{"formula": "one Co atom on a free-standing 1H-WSe2 monolayer with an Se tetravacancy, two adjacent sites vacant in both the top and bottom faces", "xc": "rev-vdW-DF2 on r²SCAN+rVV10 geometries", "remark": "the same calculation in r2SCAN+rVV10 missed its lab check", "binding energy at the most stable site, relative to the free atom (positive = bound) [eV]": 4.09, "transition-state energy for penetration relative to the free atom [eV]": -3.57, "relative energy of the deepest site (zero: adatom on pristine sheet) [eV]": -2.02, "energy at the top of the pass-through path measured from the adatom state on the pristine monolayer [eV]": -1.50}
{"formula": "β-Si3N4(0001) (NH2: 6.0 nm⁻², NH: 6.0 nm⁻²)", "case": "band of the rock of CH3 bonded to Si (2 modes per cell) at the reacting site after the step N-H* + SiMe2(NMe2)2 → N-SiMe(NMe2)2* + CH4, supercell cross-section 1.5 nm²", "xc": "PBEsol", "remark": "such values missed their lab check in r2SCAN+rVV10; the product may have lower forms", "intensity-weighted mean harmonic frequency [cm-1]": 789}
{"formula": "monoclinic hafnium oxide", "case": "nearest-neighbor H_i–N_i pair, charge -1, spin 1/2, about C1 symmetry, nucleus: O with 4 Hf at 2.10 to 2.28 Å and 1 H at 2.20 Å, 2.58 Å from the atom with the most spin", "xc": "r²SCAN on HSE06 geometries", "remark": "this charge is never the stable one; in a test radical the isotropic part was over 25% off the all-electron value", "¹⁷O A_iso [MHz]": -11.0, "A_dip(¹⁷O) (A∥ = A_iso + 2A_dip) [MHz]": -3.07}
{"formula": "Ce-substituted HfO2 (monoclinic, P21/c) with a Ce cation fraction of 6.25%", "case": "epitaxially strained to the (111) plane of the polar phase at +1% biaxial strain, in its own lowest-energy orientation, single Hf30Ce2O64 SQS", "xc": "PBEsol", "remark": "not checked against measurements; the monoclinic phase is strongly distorted", "relative energy with respect to the ferroelectric Pca2_1 film [meV per formula unit]": 43.6}
{"formula": "solid GeH4", "case": "molecular crystal, space group P212121, 4 formula units per primitive cell", "xc": "rev-vdW-DF2", "mass density [g/cm^3]": 1.830, "smallest of the lattice parameters a, b and c [Å]": 4.581, "middle lattice constant [Å]": 7.408, "largest lattice constant [Å]": 8.201}
{"formula": "first transition state in the aqueous cleavage of the Si-O bond of Si(OSiH3)2(OH)-OSiH3 (a cluster model of SiO2) by acetic acid", "case": "3 further explicit waters, etchant at 1 mol/L, associative path; at this point: Si-O forms and 2 H transfers", "xc": "B3LYP-D4/C-PCM", "Si–O distance to the leaving group [Å]": 1.637, "magnitude of the unstable-mode frequency [cm-1]": 75, "length of the partially formed Si-O bond [Å]": 2.185, "∠(incoming group···central atom–leaving group) [deg]": 82}
{"formula": "tetragonal HfO2:Si (P42/nmc, Si at 6.25% of cations)", "case": "fully relaxed, single Hf30Si2O64 SQS", "xc": "r²SCAN+rVV10", "remark": "not checked against measurements; the tetragonal cell is distorted, and is tetragonal only on average", "shortest cell edge in the pseudocubic setting [Å]": 5.026, "intermediate-length cell edge in the pseudocubic setting [Å]": 5.042, "longest pseudocubic lattice parameter [Å]": 5.188}
{"formula": "gaseous NbO(NH2)2", "case": "name: diamidooxoniobium", "xc": "ωB97M-V without VV10//ωB97X-D3(BJ)", "remark": "not checked against measurements", "mean static electronic polarizability volume α′ [Å³]": 9.93}
{"formula": "clean ruthenium (0001) surface", "case": "reaction [C5H6O2]H* + Hf(OtBu)4 → [C5H6O2]Hf(OtBu)3* + tBuOH (Hf(OtBu)4 = tetrakis(tert-butoxo)hafnium) at a full inhibitor layer of acetylacetone (enol) (bound by Hacac → C5H7O2* + ½ H2; 2.5 per nm²), simulation cell cross-section 1.57 nm²", "xc": "rev-vdW-DF2//r²SCAN+rVV10", "remark": "not checked against measurements", "transition-state energy relative to the separated reactants [eV]": 0.12, "activation energy from the adsorbed state [eV]": 1.10, "energy change of reaction from isolated reactants to adsorbed products [eV]": -0.40, "reaction energy to the fully separated products, referenced to the separated reactants [eV]": 0.42}
{"formula": "cubic gallium arsenide", "case": "nearest-neighbor V_Ga–H_i pair, charge -1, spin 1/2, about Cs symmetry, nucleus: As with 4 Ga at 2.45 to 2.47 Å, 4.14 Å from the atom with the most spin, mean of 2 alike", "xc": "r²SCAN on HSE06 geometries", "remark": "probably depends on the cell's size; rough, as it's sensitive to the k-mesh", "quadrupole coupling constant e²qQ/h of ⁷⁵As [MHz]": -5.00}
{"formula": "bare hexagonal La2O3(0001)", "case": "surface O atom (bonded to 3 La, and to Mo of the adsorbate; 0.1 Å below the adsorbate-free surface's top heavy atom) beside the adsorbed product of the step MoO2Cl2 → MoO2Cl* + Cl*, coverage 0.83 per nm²", "xc": "r²SCAN on r²SCAN+rVV10 geometries", "remark": "the product may have lower forms; a little less sure, as it converged slowly", "final-state Bader charge of O, including the core-hole charge [e]": -0.84}
{"formula": "gas-phase dissociative ionization e⁻ + SbCl2(NMe2) → SbCl2⁺ + NMe2 + 2 e⁻", "xc": "ωB97M-V//ωB97X-D3(BJ)", "remark": "not checked against measurements", "E_th (thermochemical, 0 K) [eV]": 10.70}
{"formula": "orthorhombic Ru2Si", "sg": "Pnma, #62", "case": "J ⟂ [100] within the (010) surface plane, single crystal, Fuchs-Sondheimer-type diffuse surfaces with p = 0", "xc": "r²SCAN + a Boltzmann size-effect model", "remark": "not checked against measurements; its bulk resistivity comes from a calculation that missed its lab check", "resistivity of a 5 nm wide square wire at 295 K [μΩ-cm]": 76.1, "resistivity of a 10 nm wide square wire at 295 K [μΩ-cm]": 60.7, "resistivity of a 20 nm wide square wire at 295 K [μΩ-cm]": 53.2}
{"formula": "PF3⁻ formation from gaseous Ni(CO)(PF3) by electron-induced ion-pair dissociation, leaving Ni(CO)⁺", "xc": "B2GP-PLYP-D3(BJ)//ωB97X-D3(BJ)", "remark": "not checked against measurements; the double hybrid and the other functionals disagree", "E_th (thermochemical, 0 K) [eV]": 10.78}
{"formula": "am-InGaZnO4", "case": "O atom (bonded to 2 In and 1 Ga; 2.87 Å from the defect) at an O vacancy holding one H (charge -1; as H on metal; the missing O was bonded to 1 In and 3 Ga; nearest metals Ga at 2.0 Å, Ga at 2.2 Å, Ga at 2.5 Å, In at 2.5 Å and In at 2.9 Å)", "xc": "r2SCAN", "remark": "not checked against measurements; a learned potential made the glass; metals trap two of the electrons, and in HSE06 such forms are almost never as stable as charge +1; without the cell's charged background, about 0.2 eV higher per unit of positive charge; with the core hole its sign may differ", "initial-state chemical shift of the O 1s binding energy from its mean in the defect-free film [eV]": -0.28, "initial-state ΔBE(O 1s) vs. the same atom without the defect [eV]": -0.12}
{"formula": "B1 magnesium oxide", "case": "Pb_Mg center", "xc": "HSE06", "shortest Pb–O separation, defect charge +2 [Å]": 2.12, "off-centre displacement of the Pb atom at charge +2 [Å]": 0.01, "shortest Pb–O separation, defect charge +1 [Å]": 2.23, "off-centre displacement of the Pb atom at charge +1 [Å]": 0.00, "shortest Pb–O separation, defect charge 0 [Å]": 2.32, "off-centre displacement of the Pb atom at charge 0 [Å]": 0.00}
{"formula": "amorphous SiO2 with one OH group to six Si (modelled as Si36O75H6)", "case": "one NH3 molecule, at one cell's bottleneck, centred 0.6 Å from the nearest atom of the undisturbed glass, closest contact H to O 2.01 Å, at the transition state", "xc": "r²SCAN+rVV10", "remark": "the glass is a bond-switching model; what the saddle joins is unconfirmed; the barrier is only a lower bound for its path; a lower path may be missing", "harmonic wavenumber ν̃ of the highest-frequency guest mode in a rigid glass matrix [cm-1]": 3480, "harmonic vibrational frequency of the guest's 2nd highest mode with the glass atoms frozen [cm-1]": 3470, "3rd highest harmonic frequency of the guest (host atoms fixed) [cm-1]": 3380, "guest harm. vib. freq. (4th highest, glass fixed) [cm-1]": 1670, "guest harm. vib. freq. (5th highest, glass fixed) [cm-1]": 1630, "guest harm. vib. freq. (6th highest, glass fixed) [cm-1]": 1320}
{"formula": "the gas-phase reaction TeMe(SiMe3) → TeMe + SiMe3", "xc": "a collision-limit estimate on ωB97M-V//PBE0-D3(BJ)", "remark": "not checked against measurements; spin-orbit coupling is treated only roughly", "upper limit of log10 k∞ (k∞ in s⁻¹) at 200 °C": -12.4, "upper limit of log10 k∞ (k∞ in s⁻¹) at 300 °C": -7.0, "upper limit of log10 k∞ (k∞ in s⁻¹) at 400 °C": -3.3}
{"formula": "monoclinic P21/c phase of Hf0.5Zr0.5O2 with 6.25 cat.% Si and an uncompensated O-vacancy site fraction of 3.12%", "case": "fully relaxed, single Hf15Zr15Si2O62 SQS", "xc": "HSE06", "remark": "not checked against measurements", "shortest cell edge in the pseudocubic setting [Å]": 5.116, "intermediate-length cell edge in the pseudocubic setting [Å]": 5.127, "longest pseudocubic lattice parameter [Å]": 5.339}
{"formula": "alpha-alumina", "case": "nearest-neighbor F_O–Ge_Al pair, charge 0, atom: Ge with 5 O at 1.97 to 2.34 Å and 1 F at 2.33 Å, part of the defect", "xc": "PBEsol ΔSCF on r²SCAN geometries", "remark": "such values missed their lab check", "Ge 2p core-level binding energy shift relative to substitutional Ge on the Al site in charge state +1 [eV]": -2.34}
{"formula": "Mo(NH2)F* on the Mo/N-terminated β-Mo2N(001) surface", "xc": "rev-vdW-DF2", "adsorbate net charge from Bader charge analysis [e]": -0.54, "adsorption-induced work function change at a coverage of one adsorbate per 1.08 nm² [eV]": -0.34, "maximum harmonic vibrational wavenumber of the adsorbate [cm-1]": 3401}
{"formula": "the reaction CH3CH(CH3)NC(CH3)(O)NCH(CH3)CH3* → iPr-amd* + O* on Cu(111)", "case": "iPr-amd: N,N'-diisopropylacetamidinate", "xc": "rev-vdW-DF2", "remark": "this method missed its lab check", "activation energy from the adsorbed reactant [eV]": 0.03}
{"formula": "clean C54-TiSi2(001) slab", "case": "O atom (bonded to C, and to Ti of the surface) of intact adsorbed hexafluoroacetylacetone (enol), surface coverage 0.64 nm⁻²", "xc": "RPBE ΔSCF on r²SCAN+rVV10 geometries", "remark": "not checked against measurements; the thin slab distorts; the surface is metastable, as it has a lower form", "core-level O 1s binding-energy shift (relative to O bonded to C in gaseous Hhfac, after adding the adsorbate-free surface's work function) [eV]": -3.40}
{"formula": "Ti in place of one Mo atom 4.6 Å below the Mo(100) surface", "xc": "r²SCAN+rVV10 on rescaled rev-vdW-DF2 geometries", "remark": "the same calculation in rev-vdW-DF2 missed its lab check on pure metals", "substitution energy of Ti for Mo relative to bulk Ti and bulk Mo [eV]": -0.55}